La$_{3}$Th$_{3}$Si$_{4}$ (113) (Amm2) by r²SCAN → surface energy per unit area 1.14 J m-2
Mn$_{4}$N$_{3}$ (I4/mmm) by r²SCAN → rigidity modulus 101 GPa, elastic modulus (E) 244 GPa
BaSe3 (P-421m) by r²SCAN+rVV10 → rigidity modulus 23 GPa, elastic modulus (E) 58 GPa
γ-germanium(II) telluride (Pnma), no spin by r²SCAN+rVV10 → heat of formation -0.02 eV/atom [experimental value: GeTe (R3m): formation enthalpy -33.4 kJ/mol (298 K)]
double perovskite Ba$_{2}$CuOsO$_{6}$, double counting: following, kelvin: 600 by r²SCAN+DMFT at 600 K → magnetic-ion character at the poorer band edge in DMFT, set to 0 if gapless or if a wide band determines the gap 0.00 %
RaSbO$_{2}$Cl (Cmcm) by r²SCAN+rVV10 → net magnetic moment μ 0.00 μB per atom
Fe3B2 (P4/mbm), compare: mixture by LDA → V$_{0}$ (LDA) 8.05 Å³ per atom, E$_{f}$ (LDA) -0.286 eV/atom, maximum local magnetic moment (LDA) 1.54 μB
Co$_{2}$PS$_{3}$ (P2$_{1}$) by r²SCAN+DMFT at 600 K with a fixed double counting → magnetic-ion character at the poorer band edge in DMFT, set to 0 if gapless or if a wide band determines the gap 0.00 %, DMFT average long-lived local moment per Co atom 0.38 μB
Ti$_{2}$VIn (P4/mmm) by GGA-PBEsol → K$_{0}$ 126 GPa
Zn$_{2}$Si$_{2}$As$_{3}$P (C2) by r²SCAN → K$_{0}$ 81 GPa
ordered Hf$_{0.25}$Ti$_{0.75}$N (Cmmm) by r²SCAN → rigidity modulus 190 GPa, elastic modulus (E) 467 GPa
BaSnF6 (R-3) by r²SCAN+rVV10 → calculated bandgap 6.38 eV
η-Fe$_{5}$Si$_{3}$ by r²SCAN with spin-orbit coupling in second variation → r2SCAN orbital moment on the atom with the largest magnetic moment 0.052 μB
In7Te (Fm-3m) by vdW-DF-cx → calculated bandgap 0.00 eV
Zn2SiO4 (I-42d) by r²SCAN → rigidity modulus 47 GPa, elastic modulus (E) 127 GPa
Ba$_{3}$AlP$_{3}$ (Cmce) by r²SCAN → net magnetic moment μ 0.00 μB per atom
BiAsO4 (I41/a) by r²SCAN → theoretical density 7.60 g/cm^3, energy relative to competing phases -136 meV/atom, cohesive energy of the solid 4.18 eV/atom [experimental value: density 7.64 g/cm³ (tetrarooseveltite, scheelite type, from X-ray cell)]
Ag$_{4}$Hg$_{3}$Sn$_{2}$Se$_{9}$ (1$\bar{1}$0) (P1) by r²SCAN+rVV10 → surface energy per unit area 0.33 J m-2
monoclinic digallium trisulfide by HSE06 → net magnetic moment μ 0.00 μB per atom
MnSn(PO$_{4}$)$_{2}$ (P2$_{1}$/m) by r²SCAN+U → heat of formation -2.32 eV/atom
MnPt$_{2}$Se$_{6}$ (20$\bar{1}$) (C2/m) by r²SCAN → valence band maximum below the vacuum level 5.68 eV
RbScSe2 (R-3m) by r²SCAN → ΔE (chalcopyrite − this phase) 146 meV/atom
Fe4Ni (I4/m), (310) surface by r²SCAN → work function φ 4.75 eV
Li$_{8}$TiO$_{6}$ (P6$_{3}$cm) by the RPA on the volume (on r²SCAN's orbitals) → volume in the random-phase approximation 9.46 Å³ per atom
orthorhombic KTm2Ag3Se5 (Cmcm, #63) by r²SCAN+rVV10 (remark: 4f moments left out) → net magnetic moment μ 0.00 μB per atom
ZnBe$_{2}$Te$_{3}$ (Cc) by r²SCAN → heat of formation -0.49 eV/atom
TiO(SO4) (P212121) by r²SCAN → theoretical density 2.89 g/cm^3, energy relative to competing phases -39 meV/atom, cohesive energy of the solid 5.32 eV/atom [experimental value: TiO(SO4) (phase not stated): density 2.96 g/cm³]
NiWO4 (P2/c) by PBEsol+DMFT at 600 K, paramagnetic → maximum instantaneous local moment along a single axis (DMFT) 1.89 μB, largest long-time local moment (z component, paramagnetic DMFT) 1.85 μB, paramagnetic DFT+DMFT gap 3.2 eV [experimental value: band gap 2.97 eV (wolframite)]
Y2Co7B3 (P6/mmm) by r²SCAN+DMFT at 600 K with a fixed double counting, paramagnetic → calculated paramagnetic-phase band gap from dynamical mean-field theory 0.0 eV, instantaneous on-site magnetic moment m$_{inst}$ (DMFT) 1.567 μB, long-time local moment from DMFT 0.82 μB
Ruddlesden–Popper antiperovskite Li$_{7}$O$_{2}$Br$_{3}$ by HSE06 → calculated bandgap 5.93 eV
Sc$_{3}$Au$_{5}$ (P4/mmm) by the RPA on formation and cohesion (on r²SCAN's orbitals) → RPA formation energy -0.81 eV/atom, E$_{coh}$ (RPA) 4.34 eV/atom
NbCo$_{2}$Pd (R$\bar{3}$m) by PBEsol+DMFT at 600 K with a fixed double counting → magnetic-ion character at the poorer band edge in DMFT, set to 0 if gapless or if a wide band determines the gap 0.00 %